- Ag8Hg3RhSn4Se16 (001) surface (Cm): r2SCAN surface energy 0.15 J/m²
- MnNi4Al3 (R-3m), (01-15) surface: r2SCAN surface energy 2.00 J/m²
- ordered Hf0.5Zr0.5 (11-20) surface (P-6m2): LDA surface energy 2.01 J/m²
- La3Au3Sb4 (lanthanum gold antimonide) (I-43d), (110)-oriented surface: r2SCAN surface energy 0.92 J/m²
- ordered Mg0.5Hg0.5S (102) surface (I-42d): r2SCAN surface energy 0.45 J/m²
- Li4OCl2 (001) surface (I4/mmm): r2SCAN surface energy 0.22 J/m²
- Mg4ThTi5O16 (magnesium thorium titanium oxide) (Cm), (11-2)-oriented surface: r2SCAN surface energy 0.82 J/m²
- Sm3GaS6 (samarium gallium sulfide) (Cmc2_1), (110)-oriented surface: r2SCAN surface energy 0.62 J/m²